We ran r²SCAN on CaBe2P2 (P-3m1) and found that its calculated band gap is 1.0 eV.

When KPb4Se5 (I4/m) is calculated with r²SCAN, the root mean square Fermi velocity is 3.18 10⁵ m/s.

When Sc5GeS5 (C2/m) is calculated with r²SCAN, the r2SCAN resistivity of a square wire of width 8 nm at room temperature, including any spin-orbit correction is 44.1 μΩ cm, the electron transport relaxation time τtr at room temperature (Drude model, r2SCAN, incl. any SOC correction) is 21.5 fs, the phonon contribution to the electrical resistivity at 77 K (Ziman formula) is 2.32 μΩ cm, the r2SCAN plasma energy including any spin-orbit correction is 2.95 eV, the r2SCAN phonon-limited temperature coefficient of resistivity α at room temperature with any correction for spin-orbit coupling is 0.401 % per K and the resistivity along the most resistive direction divided by that along the least resistive (r²SCAN, any spin-orbit correction included) is 1.27.

When the (101) surface of ScRu2Al (P4/mmm) is calculated with r²SCAN, the electron work function is 4.0 eV.

When BaIn2Te2S2 (Cccm) is calculated with phonons at Γ and the response to a field (r2SCAN), the static dielectric constant used in AMSET is 11.0 and the effective POP energy is 19 meV.

When RbBiO2 (C2/c) is calculated with Boltzmann equation in r2SCAN+rVV10, the coherence fraction κC/(κP + κC) at room temperature from r2SCAN BTE calculations is 5.59 %, the ratio of largest to smallest principal lattice thermal conductivity at room temperature from the phonon Boltzmann equation at the r²SCAN level is 2.87, the lowest directional κL at room temperature (r2SCAN, phonon BTE) is 1.33 W/m·K, the average frequency-normalised phonon linewidth at room temperature (Boltzmann transport, r2SCAN) is 3.97 % and the lattice thermal conductivity (κxx + κyy + κzz)/3 at room temperature (r2SCAN, BTE) is 2.49 W/m·K.

We ran r²SCAN on Fe5CoGa2 (Pbam) and found that its spectral width of the hyperbolic region is 0.00 eV, its chroma is 4, its CIE L* is 83, its colour coordinate a* is 1, its CIELAB b* is 4 and its lowest principal plasma energy is 3.98 eV.

When Zn2TaN3 (Cmc21) is calculated with G0W0 with the Bethe-Salpeter equation (from r2SCAN), the lowest direct exciton energy (G0W0+BSE) is 3.51 eV and the calculated exciton binding energy Eb accounted for in the optical band gap is 0.21 eV.